Calculations on a surface O atom (bonded to H and Zn, and to In of the adsorbate; 0.6 Å above the adsorbate-free surface's top heavy atom) beside the adsorbed product of the step O-In(NMe2)2* + H2O → O-In(NMe2)(OH)* + HNMe2 (earlier: In(NMe2)3 monomer binds at O-H and loses NMe2 as HNMe2) on hydroxylated wurtzite ZnO(0001), with 5.6 bridging OH per nm² (coverage 0.92 per nm²) with r²SCAN+rVV10 (remark: the slab has an unscreened polarization field; the product may have lower forms) yield an internuclear distance of the oxygen-hydrogen bond of 0.96 Å, an internuclear distance of the oxygen-zinc bond of 1.97 Å and an O–In(ads) bond length of 2.14 Å.
Calculations on the band of the antisymmetric N-C stretch of CH3 bonded to N (3 modes per cell) at the reacting site after the step O-H* + Hf(NMe2)4 → O-Hf(NMe2)3* + HNMe2 on β-Si$_3$N$_4$(0001) with 6.0 OH/nm² and 6.0 NH/nm² (1.5 nm² cell) with r²SCAN+rVV10 (remark: the product may have lower forms) yield an avg. bond length (stretching bonds) of 1.450 Å and a Cartesian force constant of the bonded pair projected onto the bond axis of 20.6 eV/Å².
Calculations on a Si dangling bond (backed by two Si and one O) (charge -1; 0.1 Å into the Si from the Si/SiO2 interface at the channel's lower face; nearest its centre are Si at 0.0 Å, O at 1.7 Å and Si at 2.4 Å) in a stack of Hf0.5Zr0.5O2/SiO2 on Si(001) with PBEsol on HSE06 geometries (remark: atoms' shifts narrowly missed their lab check; one small model of the interface) yield an initial-state O 1s core-level shift (CLS) in binding energy due to the defect for a single atom at 4.0 Å from its centre (higher in value of 2 inequivalent sites there) of 0.00 eV, a defect-induced Si 2p BE shift without final-state effects (mean of 3 atoms 4.0 Å from the defect center) of -0.31 eV, a defect-induced initial-state Si 2p core-level shift for one atom 4.1 Å from the defect center of -0.28 eV, an initial-state O 1s core-level shift (CLS) in binding energy due to the defect for a single atom at 4.2 Å from its centre (lower in value of 2 inequivalent sites there) of -0.23 eV, an initial-state O 1s core-level shift (CLS) in binding energy due to the defect for a single atom at 4.2 Å from its centre (higher in value of 2 inequivalent sites there) of -0.17 eV and a defect-induced initial-state O 1s core-level shift for one atom 4.3 Å from the defect center of -0.15 eV.
With r²SCAN+rVV10, we obtain for m-phase ZrO$_2$ (P21/c) containing barium at 6.25% and tantalum at 12.5% of all cations (stress-free, one quasi-random Zr26Ta4Ba2O64 cell) an effective number of nearest neighbors of Ta of 6.3, a mean bond length at Ta sites of 2.034 Å, an effective number of nearest neighbors of Zr of 6.6, a mean bond length at Zr sites of 2.141 Å, an effective number of nearest neighbors of Ba of 6.8 and a mean bond length at Ba sites of 2.501 Å.
With r²SCAN with a full core hole, we obtain for an O atom (neighbours Ga at 1.86 Å (which has 4 O), Ga at 1.94 Å (5 O), Zn at 2.10 Å (4 O)) in amorphous gallium-zinc oxide (1:2 Ga:Zn) (defect-free, quenched sample 6, 1 eV broadening, energy scale calibrated to ZnO's measured peak) (remark: not checked against measurements; a learned potential made the glass) a σ$_{peak}$ (O K-edge absorption, 1st of 2 peaks) of 1.19 Mb and a σ$_{peak}$ (O K-edge, 2nd of 2 peaks) of 0.86 Mb.
Calculations on an O atom (bonded to 4 In at 2.09 to 2.34 Å) in amorphous indium-gallium oxide (3:1 In:Ga) (defect-free, quenched sample 6) with r²SCAN with semicore states (remark: such values missed their lab check; a learned potential made the glass) yield a ¹⁷O C_Q of 2.76 MHz.
With ωB97M-V/SMD//B3LYP-D4 with 12 explicit outer waters, we obtain for aqueous-phase [Cd(H$_2$PO$_4$)$_2$(H$_2$O)$_4$] (octahedral, singlet, ligand bound by 2 phosphoryl O, protonated at phosphoryl O ×4; ligand, in any protonation state: phosphate) a summed IAO partial charge of the outer waters of 0.15 e.
With hybrid DFT (HSE06), we obtain for fluorine substituting for oxygen in amorphous indium gallium oxide with In:Ga = 1:5 (at an O site originally bonded to Ga at 1.83 Å, Ga at 1.95 Å, Ga at 1.95 Å) (remark: a learned potential made the glass; not checked against measurements; one site in one model) a Fermi level, counted upwards from the conduction band minimum, at which the ion takes two electrons and parts into a neutral O vacancy and a distant ion (charge +1) of 0.78 eV.
With r²SCAN+rVV10//rev-vdW-DF2, we obtain for CH4 adsorbed on Al/Ru-terminated RuAl(110) (remark: the same calculation in rev-vdW-DF2 missed its lab check on binding energies; the slab's lower magnetic state isn't used) a free energy of adsorption with harmonic vibrational contributions at 200 °C and 10 Pa of 0.60 eV, a free energy of adsorption with harmonic vibrational contributions at 300 °C and 10 Pa of 0.76 eV and a free energy of adsorption with harmonic vibrational contributions at 400 °C and 10 Pa of 0.93 eV.
Calculations on InGaZnO$_4$ (amorphous, initially bare) after HBr adsorption to a surface coverage of 7.7 per square nanometer (1.16 nm² cell) with r²SCAN+rVV10 (remark: a rebuilt layer, which a real surface needn't reach; one patch of a glass that a learned potential made) yield an average Bader charge before modification on lifted surface O bonded to 2 added H of -1.22 e, an average Bader charge after modification on lifted surface O bonded to 2 added H of -1.23 e, an average length on the unmodified surface of the back bonds to Zn that stay intact, for surface O later lifted and bonded to 2 added H of 1.905 Å and an average length of the intact O–Zn back bonds after surface modification (lifted surface O bonded to 2 added H) of 2.079 Å.
With HSE06 ΔSCF, we obtain for a Si atom (bonded to 1 O at 1.66 Å and 3 Si at 2.34 to 2.40 Å; 5.3 Å from the defect's centre; 0.7 Å into the Si from the interface) at interstitial H (charge +1; 0.1 Å into the amorphous SiO2 from the interface) in a stack of SiO$_2$/Si(110) stack (remark: atoms' shifts narrowly missed their lab check; one small model of the interface; the frozen core made Si's shifts 12% too large in test molecules) a silicon 2p core-electron binding energy relative to its average inside the Si with the defect absent of 1.27 eV.
Calculations on As on N's site next to Ca on Ga's site in wurtzite GaN (P63mc) (charge +2, spin 1/2, about C1 symmetry, nucleus: Ga with 3 N at 1.90 to 1.94 Å and 1 As at 2.38 Å, 2.38 Å from the atom with the most spin) with hybrid DFT (HSE06) (remark: the isotropic part lacks core polarization) yield an A$_{iso}$(⁶⁹Ga) of -8.03 MHz and an axial hyperfine coupling constant b of ⁶⁹Ga (with A∥ = a + 2b) of 17.5 MHz.